Computed values

Q: What does DFT (r2SCAN) give for PdRhTe [No. 11]?
A: The plasma frequency is 4.07 eV, the rms Fermi velocity is 4.31 ×10⁵ m/s, the resistivity times mean free path is 14.3 ×10⁻¹⁶ Ω m², the lowest plasma frequency is 3.06 eV, the highest plasma frequency is 4.99 eV and the resistivity times mean free path along best axis is 10.2 ×10⁻¹⁶ Ω m².

Q: What does DFT (r2SCAN) give for Na₃Cd₂SbO₆ [No. 12]?
A: The formation energy is -1.67 eV/atom.

Task: estimate the DFT (r2SCAN) result for SrAl₄O₇ [No. 31].
Answer: elastic constant (C44) 25.8 GPa, elastic constant (C55) 36.2 GPa and elastic constant (C66) 24.2 GPa

Task: estimate the DFT (r2SCAN) result for Ba2HfF8 [Pnma].
Answer: energy above hull 0.0 meV/atom, cohesive energy 5.82 eV/atom, density 6.23 g/cm³ and formation energy with spin-orbit coupling -4.230 eV/atom

Q: What does DFT (r2SCAN) give for Pd₅InAs [No. 123]?
A: The shear modulus is 59.2 GPa, the Young's modulus is 158 GPa, the Poisson ratio is 0.34, the density is 10.6 g/cm³, the hydrostatic bulk modulus is 161 GPa and the universal anisotropy index is 0.35.

Q: What does DFT (r2SCAN) give for Nb₃CSe₃ [No. 11]?
A: The interband ε2 (0.5 eV) is 29, the interband ε2 (0.75 eV) is 28, the interband ε2 (1 eV) is 21, the interband ε2 (1.25 eV) is 19, the interband ε2 (1.5 eV) is 23 and the interband ε2 (2 eV) is 18.

Q: What does r2SCAN+U give for LaFeO2(O2) [P-1]?
A: The largest spin moment within a sphere is 2.52 μB.

Q: What does DFT (r2SCAN) give for recoil-free γ-ray resonance absorption by tin-119 in Sr₂PdAu₃Sn₄ [No. 115]?
A: The mean isomer shift against CaSnO3 or SnO2 is 1.99 mm/s.

Q: What does DFT (r2SCAN) give for CrRu₂Ir [No. 123]?
A: The interband ε2 (3 eV) is 30 and the interband ε2 (5 eV) is 6.5.

Q: What does DFT (r2SCAN) give for TaNb14W [Cmmm]?
A: The interband ε2 (3 eV) is 19 and the interband ε2 (5 eV) is 24.

Task: estimate the DFT (r2SCAN) result for CaBe2Ge2-type GdIr₂Si₂.
Answer: plasma frequency 3.83 eV, rms Fermi velocity 4.83 ×10⁵ m/s, resistivity times mean free path 17.5 ×10⁻¹⁶ Ω m², lowest plasma frequency 2.11 eV, highest plasma frequency 4.45 eV and resistivity times mean free path along best axis 13.5 ×10⁻¹⁶ Ω m²

Q: What does r2SCAN+rVV10 give for Tl₂CaPaTe₄ [No. 10]?
A: The electrons per atom (filled shells, Te 5s) is 1.7, the band centre from the valence band top (filled shells, Te 5s) is -11.38 eV, the electrons per atom (filled shells, Te 5p) is 4.6 and the band centre from the valence band top (filled shells, Te 5p) is -2.86 eV.